Q: What does r²SCAN give for an O atom (bonded to 2 Ga and 1 Zn; 3.81 Å from the defect) at interstitial H (charge -1; as H on metal; nearest metals In at 1.9 Å, In at 2.2 Å, Ga at 2.6 Å, Ga at 2.6 Å and Zn at 2.8 Å) in InGaZnO₄ in the amorphous phase (remark: such values missed their lab check; a learned potential made the glass; usually not the lowest form at this charge)?
A: The ¹⁷O quadrupolar coupling constant C_Q is 5.11 MHz and the electric field gradient asymmetry parameter is 0.70.